Calculated properties

formula; space group; system; functional; result
zirconium trialuminide (Al3Zr); I4/mmm; freestanding 0.79-nm-diameter nanowire oriented along the [110] direction, D023 structure, 16 atoms per repeat, as Al12Zr4; r2SCAN meta-GGA; "broken-bond fraction of the ideal bulk-truncated structure (bulk bonds ≤ 3.4 Å) 33 %; fraction of undercoordinated atoms in the ideal bulk-cut structure 88 %"
AlOs; Pm-3m; freestanding 0.59-nm-diameter nanowire oriented along the [100] direction, 6 atoms per repeat, as Al3Os3; r2SCAN meta-GGA; "broken-bond fraction of the ideal bulk-truncated structure (bulk bonds ≤ 3.12 Å) 43 %; fraction of undercoordinated atoms in the ideal bulk-cut structure 100 %"
HfAl3; I4/mmm; freestanding 0.94-nm-diameter nanowire oriented along the [001] direction, D022 structure, 36 atoms per repeat, as Al27Hf9; r2SCAN meta-GGA; "broken-bond fraction of the ideal bulk-truncated structure (bulk bonds ≤ 3.33 Å) 30 %; fraction of undercoordinated atoms in the ideal bulk-cut structure 78 %"